First-principles data

Formula & System & Theory & Remark & ⁷¹Ga C_Q [MHz] \\
\hline
a-InGaZnO$_4$ obtained at a quenching rate of 3 K ps⁻¹ & Ga atom (bonded to 4 O; 3.18 Å from the defect) at an O vacancy (charge +2; the missing O was bonded to 1 In, 1 Ga and 1 Zn; nearest metals Zn at 2.2 Å, Ga at 2.5 Å, In at 2.7 Å, Ga at 3.2 Å and In at 3.4 Å) & LAK on r2SCAN geometries & such values missed their lab check; a learned potential made the glass & 18.6 \\